Mg3InV16O36 [I4] by r²SCAN+U (remark: the magnetic order is undecided) → net spin moment 0.0 Bohr magnetons per atom
orthorhombic Pd-Cu-Zn compound PdCuZn3 [Pnma, orthorhombic] by r²SCAN → net spin moment 0.0 Bohr magnetons per atom
beta-thallium tellurite by r²SCAN+rVV10 → net spin moment 0.0 Bohr magnetons per atom
ZnInAsTe [Pmn21] by HSE06 → net spin moment 0.0 Bohr magnetons per atom
rhombohedral ordered Mg0.5Zn0.5Se0.5S0.5 [R3m, rhombohedral] by r²SCAN → net spin moment 0.0 Bohr magnetons per atom
Ho2MnNiO6 double perovskite by r²SCAN+U (remark: 4f moments left out) → net spin moment 0.5 Bohr magnetons per atom
monoclinic lanthanum orthoantimonate [C2/c, monoclinic] by HSE06 → net spin moment 0.0 Bohr magnetons per atom
trigonal In18Mo2O36Te [P-3, trigonal] by HSE06 → net spin moment 0.0 Bohr magnetons per atom
rhombohedral sodium zirconium sulfide NaZr2S4 [R-3m, rhombohedral] by r²SCAN → net spin moment 0.0 Bohr magnetons per atom
monoclinic potassium silver bismuth oxide KAgBi2O4 [C2/m, monoclinic] by r²SCAN+rVV10 → net spin moment 0.0 Bohr magnetons per atom
monoclinic tin molybdenum oxide SnMo2O8 [P2/c, monoclinic] by HSE06 → net spin moment 0.0 Bohr magnetons per atom
CaBi2O6 [P-31m] by r²SCAN → net spin moment 0.0 Bohr magnetons per atom
orthorhombic Ti-Cd compound TiCd5 [Cmmm, orthorhombic] by r²SCAN → net spin moment 0.0 Bohr magnetons per atom
trigonal bismuth cobalt oxide BiCo2O6 [P-31m, trigonal] by PBEsol → net spin moment 0.2 Bohr magnetons per atom
orthorhombic Mn-Fe-Co compound MnFe6Co5 [Cmmm, orthorhombic] by r²SCAN → net spin moment 2.4 Bohr magnetons per atom
pyrochlore yttrium dititanate by PBEsol → net spin moment 0.0 Bohr magnetons per atom
orthorhombic rubidium bismuth chloride RbBiCl4 [Cmc21, orthorhombic] by r²SCAN+rVV10 → net spin moment 0.0 Bohr magnetons per atom
orthorhombic Cu16O15SeSr8 [Fmm2, orthorhombic] by HSE06 → net spin moment 0.0 Bohr magnetons per atom
triclinic lithium manganese fluoride Li2Mn3F8 [P-1, triclinic] by r²SCAN+U → net spin moment 0.4 Bohr magnetons per atom
triclinic barium vanadium tungsten oxide Ba7VW8O32 [P1, triclinic] by B3LYP (remark: the magnetic order is undecided) → net spin moment 0.1 Bohr magnetons per atom
trigonal molybdenum iodide Mo3I8 [P-3m1, trigonal] by r²SCAN+rVV10 (remark: the magnetic order is undecided) → net spin moment 0.0 Bohr magnetons per atom
Dy2InTe [P63/mmc] by r²SCAN (remark: 4f moments left out) → net spin moment 0.0 Bohr magnetons per atom
monoclinic potassium amide [P21/m, monoclinic] by r²SCAN+rVV10 → net spin moment 0.0 Bohr magnetons per atom
YbSn [P4/mmm] by r²SCAN+rVV10 → net spin moment 0.0 Bohr magnetons per atom
monoclinic gallium aluminum arsenide GaAl2As3 [Cc, monoclinic] by HSE06 → net spin moment 0.0 Bohr magnetons per atom
Y15ScAu16 [Fm-3m] by r²SCAN → net spin moment 0.0 Bohr magnetons per atom
tetragonal Ag8Al8O32SnZn15 [I-4, tetragonal] by r²SCANh → net spin moment 0.0 Bohr magnetons per atom
orthorhombic yttrium platinum selenide Y4PtSe3 [Cmcm, orthorhombic] by optB86b-vdW → net spin moment 0.0 Bohr magnetons per atom
monoclinic Lu15O16Se8Y [Cm, monoclinic] by r²SCANh → net spin moment 0.0 Bohr magnetons per atom
monoclinic Mg3S2Se [Cc, monoclinic] by r²SCAN+rVV10 → net spin moment 0.0 Bohr magnetons per atom
tetragonal Cr-Pd compound Cr3Pd13 [I4/mmm, tetragonal] by r²SCAN → net spin moment 0.0 Bohr magnetons per atom
triclinic Cu3MnP12Si8 [P1, triclinic] by HSEsol (remark: the magnetic order is undecided) → net spin moment 0.2 Bohr magnetons per atom